Ba-Au-Sn-Bi compound Ba2Au3Sn4Bi in P-4m2
functional: r2SCAN
400–700 nm absorption cross section per volume of a sphere in water in the small-particle limit: 16 μm²/μm³
700–1350 nm absorption cross section per volume of a sphere in water in the small-particle limit: 5.0 μm²/μm³

SrPt2GeSi in P4/nmm
functional: r2SCAN
400–700 nm absorption cross section per volume of a sphere in water in the small-particle limit: 29 μm²/μm³
700–1350 nm absorption cross section per volume of a sphere in water in the small-particle limit: 5.4 μm²/μm³

potassium sodium tin arsenide (K2NaSnAs2) in Ibam
functional: r2SCAN+rVV10
400–700 nm absorption cross section per volume of a sphere in water in the small-particle limit: 12 μm²/μm³
700–1350 nm absorption cross section per volume of a sphere in water in the small-particle limit: 3.4 μm²/μm³

barium silver aluminum germanide (Ba2AgAl3Ge4) in P-4m2
functional: r2SCAN
400–700 nm absorption cross section per volume of a sphere in water in the small-particle limit: 12 μm²/μm³
700–1350 nm absorption cross section per volume of a sphere in water in the small-particle limit: 6.0 μm²/μm³

Sr-Mg-Pd-Zn compound SrMgPdZn2 in Imm2
functional: r2SCAN
400–700 nm absorption cross section per volume of a sphere in water in the small-particle limit: 28 μm²/μm³
700–1350 nm absorption cross section per volume of a sphere in water in the small-particle limit: 3.1 μm²/μm³

Sr-Au compound SrAu3 in Pmmm
functional: r2SCAN
400–700 nm absorption cross section per volume of a sphere in water in the small-particle limit: 16 μm²/μm³
700–1350 nm absorption cross section per volume of a sphere in water in the small-particle limit: 11 μm²/μm³

Ca-Cu-Zn-Ga compound CaCu4ZnGa2 in R-3m
functional: r2SCAN
400–700 nm absorption cross section per volume of a sphere in water in the small-particle limit: 25 μm²/μm³
700–1350 nm absorption cross section per volume of a sphere in water in the small-particle limit: 2.2 μm²/μm³

Y-Pt-Ag compound Y2PtAg in Fm-3m
functional: r2SCAN
400–700 nm absorption cross section per volume of a sphere in water in the small-particle limit: 33 μm²/μm³
700–1350 nm absorption cross section per volume of a sphere in water in the small-particle limit: 5.6 μm²/μm³

Zr-Nb compound ZrNb7 in R-3m
functional: r2SCAN
400–700 nm absorption cross section per volume of a sphere in water in the small-particle limit: 14 μm²/μm³
700–1350 nm absorption cross section per volume of a sphere in water in the small-particle limit: 3.9 μm²/μm³

Mg-Pd-Zn compound Mg2Pd3Zn2 in Cmmm
functional: r2SCAN
400–700 nm absorption cross section per volume of a sphere in water in the small-particle limit: 26 μm²/μm³
700–1350 nm absorption cross section per volume of a sphere in water in the small-particle limit: 3.5 μm²/μm³

ScPd6Cu in Fm-3m
functional: r2SCAN
400–700 nm absorption cross section per volume of a sphere in water in the small-particle limit: 15 μm²/μm³
700–1350 nm absorption cross section per volume of a sphere in water in the small-particle limit: 5.6 μm²/μm³

tantalum palladium arsenide (TaPd5As) in P4/mmm
functional: r2SCAN
400–700 nm absorption cross section per volume of a sphere in water in the small-particle limit: 11 μm²/μm³
700–1350 nm absorption cross section per volume of a sphere in water in the small-particle limit: 3.4 μm²/μm³